M06-SX predicts that K2FeGeTe4 (I-42m) (+0.5% uniaxial strain along [001]) has a magnetization M of 0.50 μB per atom.

In experiments on unstrained CaWO4 (I41/a), the static permittivity is 10 (ceramic, microwave frequency, sintered 1150 C). PBEsol gives CaWO4 (P2/c) (-0.8% biaxial strain in the (100) plane) an ε_s of 14.9.

HISS gives BaSe₂S (P4̄2₁m, tetragonal) (-2% uniaxial deformation along [100]) (remark: without LO-TO splitting) a maximum zone-center phonon frequency (no LO-TO splitting) of 418 cm-1.

LAK gives Hf2SnSiO8 (Cmm2) a computed energy band gap of 3.72 eV.

r2SCAN predicts that SrCa₅O₆ (C2/m, monoclinic) ((001) in-plane biaxial strain of -1.5%, no out-of-plane cell relaxation) has an E(ε) − E(0) of 5.686 meV atom⁻¹ and a mean in-plane normal stress in the tension-positive convention of -4.365 GPa.

r2SCAN gives Ag2Sb (C2/c) a lowest ω_opt(Γ) (< 0 if imaginary) of 30.10 cm-1.

vdW-DF3-opt2 gives TiNb2V2N5 (P3m1) (remark: doubtful: it includes the strain energy of another functional's geometry) an E_f of -1.40 eV atom⁻¹.

r2SCAN gives ZrCoNiSi2 (I-4m2) (-1% uniaxial strain along [001]) a magnetization M of 0.27 μB per atom.

PET-MAD-S 1.6 (machine-learned potential) gives In4NAs3 (P3m1) a V/N of 24.9 Å³ per atom.

HSE06 gives Mn3Al (Fm-3m) (remark: not the ground state) a computed energy band gap of 0.00 eV.

MACE-MPA-0 (machine-learned potential) predicts that HfW₂MoSi₄ (Pm, monoclinic) has a V/N of 14.9 Å³ per atom.

BEEF-vdW gives WPd₃ (P6₃/mmc, hexagonal) a V/N of 15.5 Å³ per atom.